With r2SCAN+rVV10, we obtain for C$_{10}$H$_{10}$FN$_2$O$_2$V (space group C2/c) a field gradient Vzz (F) of 6.25 ×10²¹ V/m² and a field gradient's asymmetry (F) of 0.14.

Calculations on Zn(H$_2$PO$_4$)$_2$·2H$_2$O (space group P2$_1$/c) with r2SCAN+rVV10 yield a field gradient Vzz (Zn) of -1.54 ×10²¹ V/m², a field gradient's asymmetry (Zn) of 0.41, a quadrupole coupling size (Zn) of 4.55 MHz, a highest NQR line (Zn) of 1.32 MHz, a field gradient Vzz (P) of 3.23 ×10²¹ V/m² and a field gradient's asymmetry (P) of 0.92.